Computed values

| Formula | Space group | System | Theory | Remark | Result |
|---|---|---|---|---|---|
| hexagonal LiAuC2 | P-6m2, no. 187 | (11-20) facet, 5.6 Å thick layer | DFT-HSE06 | - | valence band maximum below the vacuum level 6.49 eV |
| monoclinic Ba3In2As4 | C2/m, no. 12 | (1 1 0) facet, 12.5 Å thick layer | r²SCAN+SOC | doubtful: it includes the strain energy of another functional's geometry | surface formation energy 0.47 J/m² |
| D022 TaPd3 | I4/mmm, no. 139 | Re(Pd) defect (site 1 of 2), substituted fraction x = 1/27 | DFT-r2SCAN | - | near-Fermi-level density of states (DOS, window half-width ≈ 0.4 eV) 0.429 states/eV per atom |
| monoclinic NbMo2Pt2Si6 | Cm, no. 8 | - | DFT-PBEsol | - | volume per atom 14.3 Å3/atom |
| orthorhombic In8P7As | Pmmm, no. 47 | P(i)[0] defect, pure-element reservoirs, 32-atom supercell | r²SCAN+D3(BJ) | doubtful: it includes the strain energy of another functional's geometry | formation energy E_f 0.61 eV |
| cubic Cs2MnBr6 | Fm-3m, no. 225 | (1 1 1) facet, 12.2 Å thick layer | DFT-PBEsol | - | CBM depth below vacuum 5.07 eV |
| monoclinic ZrTeS4 | C2/m, no. 12 | two-dimensional crystal, 1-layer | rVV10 | - | E_f -0.77 eV per atom |
| triclinic Ta2Mo9 | P-1, no. 2 | Nb(Ta) defect, substituted fraction x = 1/6 | DFT-PBEsol | - | substitutional energy 0.17 eV |
| tetragonal ScRhCu2 | I4/mmm, no. 139 | (1 0 0) facet, 7.3 Å thick layer | DFT (LDA) | - | surface formation energy 2.40 J/m² |
| cubic LaYNiCu | F-43m, no. 216 | (1 1 0) facet, 7.3 Å thick layer | optB88-vdW | - | work function 2.50 eV |
| triclinic ScNi2Zn10 | P-1, no. 2 | Co(Ni) defect, substituted fraction x = 1/4 | DFT-r2SCAN | - | cell parameter a 4.976 Å; length of lattice vector b 6.529 Å; c 6.563 Å; mean distance between the dopant and its 10 nearest neighbours 2.474 Å; relative change in volume per atom 0.021 % |
| monoclinic BaAuSbTe3 | P21/m, no. 11 | (0 1 0) facet, 8.9 Å thick layer | vdW-DF2 | - | valence band maximum below the vacuum level 4.67 eV |
| triclinic YNiZn11 | P-1, no. 2 | - | DFT-PBEsol | - | near-Fermi-level density of states (DOS, window half-width ≈ 0.4 eV) 0.355 states/eV per atom |
| tetragonal ZrTaSi | P4/nmm, no. 129 | (1 0 0) facet, 5.7 Å thick layer | DFT-HSE06 | - | near-Fermi-level density of states (DOS, window half-width ≈ 0.2 eV) 0.741 states/eV per atom |
| monoclinic Hf4CN3 | C2/m, no. 12 | - | DFT-HSE06 | - | near-Fermi-level density of states (DOS, window half-width ≈ 0.4 eV) 0.224 states/eV per atom |
| Ta5Sn | - | (010) film, about 14 Å thick ({110} on the underlying cubic axes), with V for the outermost Ta | DFT-r2SCAN | - | near-Fermi-level density of states (DOS, window half-width ≈ 0.2 eV) 0.723 states/eV per atom; DOS spin polarization near EF -3.02 %; largest atomic spin magnetic moment 2.333 μ_B |